Calculations on As2NiY (P4/nmm) with r2SCAN yield a shortest Ni–As bond length of 2.36 Å, a closest As–As contact distance of 2.78 Å and a shortest Y–As bond length of 3.00 Å.